DFT results

the Hg0.1875Cd0.8125S0.5Se0.5/InAlAs (81.25% In) heterojunction on a (110) In0.8125Al0.1875As substrate was studied in HSE06 + spin-orbit coupling (remark: this method failed a lab check: barrier for electrons), where its electron barrier from the first layer into the second equals 0.166 eV.
Within r2SCAN, TaSi3 in contact with a-Al2O3 (remark: a learned potential made the glass) is found to have a work function of the parted electrode of 4.624 eV and a unrelaxed work of separation of 1.286 J/m².
Within r²SCAN with HSE06 band edges, CaGe deposited on SiGe (100) is found to have an electron barrier of 0.71 eV and a hole barrier of 0.33 eV.
Within a dielectric-dependent hybrid + spin-orbit coupling, KTaO3/NaTa0.75Sb0.25O3 on SrTiO3(001) is found to have a hole barrier from the first layer into the second of 0.256 eV, a calculated first layer's gap of 3.854 eV and a calculated second layer's gap of 4.730 eV.
MgPd (100)/Mo3Al2C (100) was studied in r²SCAN+rVV10, where its work of separation equals 4.15 J/m², its shortest distance across equals 2.04 Å and its contact potential equals 0.21 eV.
Tb2O2Te (103) with a MoSi2 (001) overlayer was studied in r²SCAN+rVV10 with HSE06 band edges (remark: this method failed a lab check: a barrier's change between two metals on one substrate; 4f levels left out), where its electron barrier equals 0.58 eV and its hole barrier equals 1.18 eV.
Within r2SCAN, HfRh deposited on 3C-SiC (110) is found to have an interface energy of 0.15 J/m².
Within HSE06 + spin-orbit coupling, the In0.8125Al0.1875As0.3125P0.6875/InP heterojunction on a (001) InP substrate is found to have an electron barrier from the first layer into the second of -0.100 eV, a hole barrier from the first layer into the second of 0.071 eV, a calculated first layer's gap of 1.413 eV and a calculated second layer's gap of 1.384 eV.
Within r²SCAN+rVV10, NbIr3 (100)/B4C (010) (remark: this method failed a lab check: work of separation) is found to have a work of separation of 4.51 J/m².
Cu(111) on Al2O3(100) (β-gallia structure) was studied in r²SCAN+rVV10, where its spacing equals 2.65 Å.
the tetragonal zirconia-structured HfO2 (001)/Sn (100) interface was studied in r²SCAN+rVV10 (remark: this method failed a lab check: a work of adhesion's change between two substrates), where its work of separation equals 0.40 J/m², its work of adhesion (at most twice the metal's surface energy) equals 0.40 J/m² and its contact angle equals 109 degrees.
Sc2C (0001)/Nb2GaC (0001) was studied in r²SCAN+rVV10, where its work of separation equals 3.41 J/m², its shortest distance across equals 2.81 Å and its contact potential equals 0.00 eV.